Calculations on half-Heusler BiPtLu with r2SCAN+rVV10 yield a net magnetization of 0.0 μB/atom.